DFT results

At the r2SCAN level, NiPd2 (I4/mmm) shows a hyperbolic window width of 0.00 eV and an average interband ε₂ between 800 and 2500 nm of 39.

According to r2SCAN+U, KTlWF6 (P-31c) has an effective mass of electrons of 29.00 mₑ.

At the r2SCAN level, tetragonal RuRhPt intermetallic (I4mm, no. 107) shows a N(E$_F$) of 0.86 per eV per atom.

At the r2SCAN+rVV10 level, Sr3CaSb2S (Immm) shows a number of 5s electrons per antimony atom in filled states of 1.8, an occupied Sb 5s band center relative to the valence band maximum of -8.04 eV, a number of 5p electrons per antimony atom in filled states of 4.9, an occupied Sb 5p band center relative to the valence band maximum of -1.16 eV, a number of 3p electrons per sulfur atom in filled states of 5.4 and an occupied S 3p band center relative to the valence band maximum of -3.82 eV.